DFT results

According to PBEsol on HSE06 geometries, the Mg-P pair (Mg_Si–P_Si) in beta-silicon nitride (charge +1, spin 1, about C1 symmetry, nucleus: N with 2 Si at 1.74 Å and 1 Mg at 1.98 Å, with the most spin) has a ¹⁴N isotropic hyperfine coupling constant of 6.75 MHz, a nitrogen-14 anisotropic hyperfine parameter (A∥ − a)/2 of 12.7 MHz, a quadrupolar coupling constant CQ for nitrogen-14 of 3.28 MHz and a Voronoi spin population of the atom of 0.533 electrons. According to hybrid DFT (HSE06), antisite B on the N sublattice in c-boron nitride (charge +3, spin 1/2, about C1 symmetry, nucleus: N with 4 B at 1.48 to 1.58 Å, 2.69 Å from the atom with the most spin) (remark: this charge is never the stable one) has a ¹⁴N isotropic hyperfine coupling constant of 4.46 MHz, a nitrogen-14 anisotropic hyperfine parameter (A∥ − a)/2 of 2.08 MHz, a quadrupolar coupling constant CQ for nitrogen-14 of 0.29 MHz, an asymmetry parameter of the electric-field-gradient (EFG) tensor of 0.89, a Voronoi spin population of the atom of 0.031 electrons and a site-projected net spin of s character (PAW sphere) of 0.002 electrons. According to PBEsol on HSE06 geometries, a Pt dopant on an Al site in w-aluminum nitride (charge +2, spin 1/2, about Cs symmetry, nucleus: N with 4 Al at 1.86 to 1.91 Å, 4.78 Å from the atom with the most spin, mean of 2 alike) has a ¹⁴N isotropic hyperfine coupling constant of 2.40 MHz, a nitrogen-14 anisotropic hyperfine parameter (A∥ − a)/2 of 1.24 MHz, a quadrupolar coupling constant CQ for nitrogen-14 of 0.04 MHz and a Voronoi spin population of the atom of 0.023 electrons. At the PBEsol on HSE06 geometries level, the Fe-F pair (Fe_Ga–F_i) in wurtzite gallium nitride (charge -1, spin 5/2, about Cs symmetry, nucleus: N with 3 Ga at 1.90 to 1.99 Å and 1 Fe at 2.04 Å, 2.04 Å from the atom with the most spin, mean of 2 alike) shows a ¹⁴N isotropic hyperfine coupling constant of 5.81 MHz, a nitrogen-14 anisotropic hyperfine parameter (A∥ − a)/2 of 1.38 MHz, a quadrupolar coupling constant CQ for nitrogen-14 of -0.84 MHz and a Voronoi spin population of the atom of 0.191 electrons.